First-principles data

| compound | symmetry | system | theory | remark | ⁹³Nb quadrupolar coupling constant (CQ) [MHz] |
|---|---|---|---|---|---|
| monoclinic ZrO2 | P21/c | Nb on Zr's site, charge 0, spin 1/2, about C1 symmetry, nucleus: Nb with 7 O at 2.00 to 2.27 Å, part of the defect and with the most spin | r²SCAN on HSE06 geometries | not checked against measurements | 118 |